## ZrS3 (zirconium trisulfide) (space group P2_1/m), under biaxial strain of +2% in the (001) plane
r²SCAN+D3(BJ) results
lowest ω_opt(Γ) (< 0 if imaginary): 81.46 cm^-1

## delafossite YCuO2 (space group R-3m)
GW (G₀W₀@PBE) results
computed direct band gap: 3.747 eV

## LaAu3GeAl (space group P2/m)
PET-OMat-S (machine-learned potential) results
bulk modulus B: 89 GPa

## ScYGaN3 (space group P3m1)
PBE results
directionally averaged hole effective mass (harmonic mean): 0.620 m_0